crystal & symmetry & method & net magnetic moment μ [μ_B/atom] & lab value \\
\hline
Fe₄LuB & P6/mmm, hexagonal & DFT (r2SCAN) & 1.4 & saturation moment per atom = 0.87 μB (CeCo4B type, 4.2 K) \\
PdK₃O₂ & Pnnm, orthorhombic & DFT (r2SCAN) & 0.0 & - \\
CuBiLaBaO₅ & P4mm, tetragonal & DFT (r2SCAN) & 0.0 & - \\
AuCoMn₂ & P4/mmm, tetragonal & DFT (r2SCAN) & 0.0 & - \\